Computed values

HSE gives Sc2CBr2 (space group R-3m) (level: amset-hse06, length: 12, thickness: 3, oxide: 0.7, gates: 2, supply: 0.6, off: -8) a polar optical phonon scattering rate (lower of the electron and hole values) of 40.2 per ps.